Computed values

r2SCAN shifted to the HSE06 gap gives monoclinic CaLaO₄ (space group Cm, #8) a refractive index for 589 nm light polarised at an angle of 40° to the a-axis of 2.71, a refractive index nb at 589 nm of 2.83 and a principal refractive index at 589 nm (axis inclined 31° to c) of 2.95.
r²SCAN predicts that MgCo2IrC (space group P4/mmm) has a modulus of the cobalt nuclear quadrupole coupling e²Qq/h of 30.2 MHz, a Co NQR frequency ν_NQR (highest line) of 6.08 MHz, a Vzz(C) of -0.85 ×10²¹ V/m² and an EFG asymmetry (C) of 0.00.
r²SCAN gives monoclinic Ga₄Rh₂Sc₃ (space group C2/m, #12) a L* value of 76, a CIELAB a* (+ red, − green) of 2, a b* coordinate in CIELAB colour space of 4 and a chroma C* of 4.
r²SCAN predicts that orthorhombic Ag₃BaCa (space group Cmcm, #63) has a density of states at the Fermi level of 0.48 per eV per atom.
HSE predicts that monoclinic C₁₁H₈AuCl₂N (space group Cc, #9) has a calculated Eg (direct) of 3.44 eV, a calculated Eg (with SOC) of 3.45 eV and a calculated spin-orbit-corrected direct band-gap energy of 3.47 eV.
r2SCAN+rVV10 gives Bi2Cu2InO4S2 (space group I4/mmm) a modulus of the sulfur nuclear quadrupole coupling e²Qq/h of 6.45 MHz and a S NQR frequency ν_NQR (highest line) of 3.23 MHz.
r2SCAN+rVV10 gives C8H12Ag2N4O6S (space group C2/c) a single-crystal elastic constant C44 of 4.7 GPa, a single-crystal elastic constant C55 of 8.4 GPa, a single-crystal elastic constant C66 of 33.5 GPa, a single-crystal elastic constant C15 of -3.7 GPa, a single-crystal elastic constant C25 of -1.4 GPa and a single-crystal elastic constant C35 of -5.6 GPa.
r²SCAN gives hexagonal CuTi₅ (space group P-62m, #189) an unscreened Drude ħω_p of 2.38 eV, a smallest principal value of unscreened ħω_p of 2.10 eV, a lowest plasmon frequency of 15.39 eV, a −ε′/ε″ (633 nm) of 0.12, a total solar absorptance of an opaque surface of 38 % and a T_lum (film thickness 10 nm) of 19 %.
r²SCAN gives tetragonal CoCuSi₂Y (space group I-4m2, #119) a single-crystal elastic constant C11 of 230 GPa, a single-crystal elastic constant C12 of 64.2 GPa, a single-crystal elastic constant C13 of 87.4 GPa, a single-crystal elastic constant C33 of 237 GPa, a single-crystal elastic constant C44 of 104 GPa and a single-crystal elastic constant C66 of 89.5 GPa.
r2SCAN+rVV10 gives orthorhombic KNa₂P (space group Pmmn, #59) an electron DOS mass mde of 0.16 m₀, an effective density of states in the conduction band at room temperature of 1.6e+18 per cm³, a gap to the next-higher conduction band of 0.70 eV, a mh of 1.5 m₀, a density-of-states mass md* for holes of 4.7 m₀ and an effective density of states in the valence band at room temperature of 2.6e+20 per cm³.
r2SCAN + spin-orbit coupling predicts that rhombohedral BaF₆Se (space group R-3m, #166) has a r2SCAN-calculated gap including spin-orbit effects of 4.38 eV.
r²SCAN predicts that Rb2SrP4O12 (space group I-4) has a Rb 4p orbital occupancy per atom of 6.0, an occupied Rb 4p band centre relative to the VBM of -7.70 eV, a P 3p orbital occupancy per atom of 1.2, an occupied P 3p band centre relative to the VBM of -4.98 eV, an O 2p orbital occupancy per atom of 5.0 and an occupied O 2p band centre relative to the VBM of -2.19 eV.